First-principles data

Formula & Space group & Case & Theory & Remark & ΔE$_{sub}$ [eV] \\
\hline
PdZnAl$_4$ intermetallic & I422, tetragonal & Sn substitutional on Zn, substitution level 1/4 & PW91 & doubtful: it includes the strain energy of another functional's geometry & 1.20 \\
Ga$_6$AsSb$_5$ & Pmm2, orthorhombic & Hg substitutional on Ga (site 1 of 4), substitution level 1/12 & LAK & doubtful: it includes the strain energy of another functional's geometry & 1.64 \\